Simulation summary

r²SCAN run on defect zinc-blende Si3P4 finished: magnetic moment = 0.00 μB/atom